Computed values

- In/Pt(111) (single adatom, B step, triangular microfacet): r2SCAN+rVV10 (remark: this method missed its lab check on metal adatoms; the slab's magnetism may be an artefact) E_ads at the step foot (vs. free atom, negative = bound) -4.744 eV
- Ru/Hf(0001) (single adatom, B step, triangular microfacet): RPBE (remark: the same calculation in r2SCAN+rVV10 missed its lab check on metal adatoms; the adatom is metastable, as it's lower once it enters or rearranges the surface) E_ads at the step foot (vs. free atom, negative = bound) -6.894 eV
- Cr/Al(111) (single adatom, B step, triangular microfacet): r2SCAN+rVV10 (remark: this method missed its lab check on metal adatoms; the adatom is metastable, as it's lower once it enters or rearranges the surface) E_ads at the step foot (vs. free atom, negative = bound) -2.849 eV
- Co/Mg(0001) (single adatom, B step, triangular microfacet): r2SCAN+rVV10 (remark: this method missed its lab check on metal adatoms; the adatom is metastable, as it's lower once it enters or rearranges the surface) E_ads at the step foot (vs. free atom, negative = bound) -3.291 eV
- Zn/Cu(111) (single adatom, B step, triangular microfacet): PBEsol (remark: the same calculation in r2SCAN+rVV10 missed its lab check on metal adatoms) E_ads at the step foot (vs. free atom, negative = bound) -2.045 eV
- single Mg adatom at a close-packed step of V(110): PBEsol (remark: the same calculation in r2SCAN+rVV10 missed its lab check on metal adatoms) E_ads at the step foot (vs. free atom, negative = bound) -2.522 eV